PET-MAD-S 1.6 (machine-learned potential) gives a neutral Ti vacancy (site 1 of 2) in Ti6CuAl [P-6m2] (24-atom cell, from the pure elements) a formation energy of 2.18 eV. DFT (PBEsol) gives a neutral Al vacancy (V_Al) (site 2 of 3) in CaCu6Al6 [#12] (26-atom cell, μ_i = μ_i(pure element)) a formation energy of 1.98 eV. hybrid DFT (HSE06) gives a neutral In vacancy (V_In) (10-fold site) in NiIn5 [#140] (24-atom simulation cell, In-rich chemical potentials) (remark: doubtful: it includes the strain energy of another functional's geometry) a formation energy of 0.43 eV. DFT (r2SCAN) predicts that a neutral W vacancy (V_W) in Ta5W2 [#166] (28-atom simulation cell, W-rich chemical potentials) has a formation energy of 3.32 eV. DFT (r2SCAN) gives a neutral Al vacancy (next to 6 Al and 6 Ti) in Ti3TaAl2N2 [P3m1] (32-atom cell, from the pure elements) a formation energy of 3.42 eV. DFT (PBEsol) gives a neutral Ni vacancy (V_Ni) in BaNiCu2 [#160] (32-atom cell, μ_i = μ_i(pure element)) a formation energy of 0.68 eV. DFT (r2SCAN) gives a neutral F vacancy (V_F) in LiTl2GaF6 [#164] (30-atom cell, μ_i = μ_i(pure element)) a formation energy of 5.61 eV. hybrid DFT (HSE06) predicts that a neutral N interstitial in Sc2Ti2Sn2O [I4/mmm] (35-atom cell, from the pure elements) (remark: doubtful: it includes the strain energy of another functional's geometry) has a formation energy of -1.42 eV. OFR2 gives neutral Ta on the Ir site (Ta_Ir) (next to 12 Ir) in TaIr7 [#225] (32-atom simulation cell, Ta-rich chemical potentials) (remark: doubtful: it includes the strain energy of another functional's geometry) a formation energy of -2.88 eV. DFT (LDA) predicts that a neutral Ge interstitial (Ge_i) in CaRh2Ge2 [#139] (25-atom cell, μ_i = μ_i(pure element)) (remark: doubtful: it includes the strain energy of another functional's geometry) has a formation energy of 2.98 eV. rev-vdW-DF2 gives neutral In on the Al site (In_Al) (site 2 of 2) in In2Ga3Al2Sb7 [#44] (28-atom cell, μ_i = μ_i(pure element)) (remark: doubtful: it includes the strain energy of another functional's geometry) a formation energy of 0.29 eV. r2SCAN+rVV10 predicts that neutral Cu at an interstitial site (Cu_i) in CdHgZn2Te4 [#38] (32-atom cell, μ_i = μ_i(pure element)) has a formation energy of 2.05 eV. r2SCAN+SOC gives a neutral Pd vacancy (V_Pd) (site 4 of 6) in Pd15AgSn4 [#123] (40-atom cell, μ_i = μ_i(pure element)) (remark: doubtful: it includes the strain energy of another functional's geometry) a formation energy of 1.25 eV. r2SCAN+SOC predicts that neutral H at an interstitial site (H_i) in La2TiIr3Si4 [#115] (30-atom cell, μ_i = μ_i(pure element)) (remark: doubtful: it includes the strain energy of another functional's geometry) has a formation energy of 0.08 eV. r2SCAN+D3(BJ) predicts that neutral Se on the Pt site (Se_Pt) (site 3 of 5) in ordered PtSe1.8Te0.2 [#156] (60-atom cell, μ_i = μ_i(pure element)) has a formation energy of 1.98 eV. DFT (r2SCAN) gives neutral Al on the Fe site (Al_Fe) in ordered FeGa0.5Al0.5 [#123] (32-atom cell, μ_i = μ_i(pure element)) (remark: doubtful: it includes the strain energy of another functional's geometry) a formation energy of -0.83 eV. hybrid DFT (HSE06) predicts that a neutral Sn vacancy (V_Sn) in Pt6PdSn [#123] (32-atom cell, μ_i = μ_i(pure element)) (remark: doubtful: it includes the strain energy of another functional's geometry) has a formation energy of 2.94 eV. DFT (PBEsol) gives neutral Cu at an interstitial site (Cu_i) in CaRuO4 [#80] (24-atom cell, μ_i = μ_i(pure element)) a formation energy of 0.26 eV. rVV10 predicts that neutral Te on the Ta site (Te_Ta) (next to 6 Se) in Ta2W2Se7Te [#6] (24-atom cell, μ_i = μ_i(pure element)) has a formation energy of 4.65 eV. r2SCAN+SOC gives neutral Zn at an interstitial site (Zn_i) in BaSi2 [#191] (36-atom simulation cell, Ba-rich chemical potentials) (remark: doubtful: it includes the strain energy of another functional's geometry) a formation energy of 2.64 eV. DFT (r2SCAN) gives a neutral Al vacancy (V_Al) in YAu8Al4 [#2] (26-atom cell, μ_i = μ_i(pure element)) a formation energy of 1.22 eV. DFT (PBEsol) predicts that a neutral W vacancy (V_W) (next to 8 W) in TiW7 [#229] (32-atom simulation cell, W-rich chemical potentials) has a formation energy of 4.59 eV. optB86b-vdW gives neutral H at an interstitial site (H_i) in Hf3GeO8 [#10] (24-atom cell, μ_i = μ_i(pure element)) (remark: doubtful: it includes the strain energy of another functional's geometry) a formation energy of 1.31 eV. MACE-MPA-0 (machine-learned potential) gives a neutral Zn vacancy (site 2 of 3) in Ir6Zn5Ge [Cmmm] (36-atom cell, from the pure elements) a formation energy of 2.55 eV.